DFT results

Crystal & System & Method & Remark & Result \\
\hline
reaction BC* → B* + C* on Si-terminated C54-TiSi2(111) & - & harmonic transition-state theory on rev-vdW-DF2 & this method missed its lab check on barriers; the saddle has no imaginary mode on a rigid slab; the surface itself rearranges & log10 of the forward rate coefficient in s⁻¹ at 200 °C -4.6; log10 of the forward rate coefficient in s⁻¹ at 300 °C -1.5; log10 of the forward rate coefficient in s⁻¹ at 400 °C 0.7 \\
an N dangling bond (backed by three Ga) near the interface of SiO2 on the polar faces of GaN & 1.0 Å into the GaN from interface 2, the N face, (000-1), of GaN against SiO2, total charge 0, reaction: among the atoms of N-H + H′2, a step that breaks H-H and forms N-H and Si-H & r2SCAN+rVV10 + transition-state theory with a kT/h prefactor & one path at one site in one model; a more direct path may be much lower; not checked against measurements & log10 of the zero-point-energy-corrected forward reaction frequency in Hz (s⁻¹) at 125 °C 1.9; log10 of the zero-point-energy-corrected forward reaction frequency in Hz (s⁻¹) at 400 °C 6.6; log10(k_reverse [s⁻¹]) at 125 °C, incl. ZPE 5.6; log10(k_reverse [s⁻¹]) at 400 °C, incl. ZPE 8.8 \\
fully strained (unrelaxed in-plane) epitaxial Re layer on Al(100) & - & RPBE & the same calculation in r2SCAN+rVV10 missed its lab check on wetting & incremental formation energy per atom of layer 1 vs. unstrained bulk metal (negative values indicate wetting) 1.50 eV; layer-resolved formation energy per atom, ML 2, relative to unstrained bulk metal -0.44 eV; layer-resolved formation energy per atom, ML 3, relative to unstrained bulk metal 0.31 eV; areal energy cost of depositing the first monolayer from the bulk metal (negative if favorable) 2.92 J/m2; monolayer binding energy per adatom, relative to atoms in vacuum, for the first ML (> 0 if bound) 5.54 eV; overlayer-to-subsurface energy difference per atom, E_sub − E_surf, for the first ML capped by one substrate layer -1.23 eV \\
gaseous GeH(OH)3 & name: trihydroxygermane & ωB97M-V//ωB97X-D3(BJ) & - & change in cation energy upon geometry optimization from the neutral structure -0.86 eV \\
a-InGaZnO₄ functionalized with OH at 6.9 groups/nm² & Cl atom (bonded to B, and to Zn of the surface) of intact adsorbed BCl3, surface coverage 0.86 nm⁻² & r2SCAN on r2SCAN+rVV10 geometries & one small patch, and a learned potential made the glass; the surface is metastable, as it has a lower form; a bond of the surface opens & Cl Bader charge (ground state) -0.66 e; Bader charge on core-ionised Cl, counting the hole's positive charge 0.01 e; Bader electrons gained by the adsorbate upon core-hole creation (overestimates the charge transfer) 0.23 \\
gas-phase reaction Ru(C6H6) + Si(OH)3(Si(OH)3) → Ru(Si(OH)3)2(C6H6) & second reactant: a molecular model of an oxygen vacancy, which is an Si-Si bond; surface modeled: silica & PW6B95-D3(BJ)//ωB97X-D3(BJ) (ωB97X-V for some structures) & not checked against measurements; the new group bends back onto the metal, which a surface may not allow & reaction enthalpy ΔH_r (298 K) -279.4 kJ mol⁻¹ \\
Si₃₂P₄O₇₄ supercell representing PSG with Si/P = 8 & one Kr atom, at the bottleneck of one simulation cell, centered 2.84 Å from the nearest atom of the unperturbed glass, shortest guest–host contact Kr···O 3.00 Å & PBE0-D3(BJ) on r2SCAN+rVV10 geometries & not checked against measurements; the glass is a bond-switching model; bonds of the glass change; the gas only turns or shifts at the saddle; counted from a lower form of the glass & activation energy of permeability (peak of the lowest-barrier path across the glass, gas-phase reference) 1.54 eV; diffusion barrier (highest point on the lowest-barrier path through the glass, relative to the lowest-energy site) 1.72 eV \\
the reaction AlI* → Al* + I* on Al/Ir-terminated IrAl(110) & - & rev-vdW-DF2 & this method puts whole depositions too far uphill & ΔE_r (each adsorbed species calculated separately) 0.22 eV \\
Cl interstitial in amorphous In-Ga-Zn-O (In:Ga:Zn = 1:3:2) & at a site where it relaxes in charge state -1 to a chloride ion with one Cl–Ga bond of 2.39 Å and two Cl–Zn bonds of 2.49 and 2.64 Å, Fermi level at the CBM, relative to ½Cl₂ & HSE06 (relaxed in HSE06) & a learned potential made the glass; not checked against measurements; one site in one model & formation energy at charge -1 -1.07 eV \\
first transition state in the aqueous cleavage of the Si-Si bond of Si(OH)2-Si on an edge of a ten-atom cage cut from silicon and capped with H, as on a (100) face (a cluster model of silicon) by OH⁻ & 3 further explicit waters, etchant at 1 mol/L, associative path; at this point: Si-O forms & B3LYP-D4/C-PCM & - & interatomic distance r(Si-Si) for the bond to the departing group 2.355 Å; magnitude of the unstable-mode frequency 193 cm⁻¹; forming Si–O bond distance 2.367 Å; ∠(forming bond, bond to LG) 83 deg \\
α-quartz silica & V_O defect, charge +1, spin 1/2, about C1 symmetry, nucleus: O with 2 Si at 1.61 to 1.62 Å, 1.62 Å from the atom with the most spin, the 3rd highest in isotropic coupling's size of 3 such & DD-PBE0 on HSE06 geometries & this charge is never the stable one & isotropic hyperfine interaction with the oxygen-17 nucleus -55.5 MHz; ¹⁷O dipolar hyperfine coupling T (A∥ = a_iso + 2T) -12.4 MHz; ¹⁷O nuclear quadrupole coupling e²Qq/h -5.27 MHz; N↑ − N↓ in the atom's Voronoi cell 0.073 electrons \\
the reaction HI* + O* → OH* + I* on Al/Rh-terminated RhAl(110) & - & RPBE//rev-vdW-DF2 & not checked against measurements & ΔE_r (each adsorbed species calculated separately) -1.41 eV \\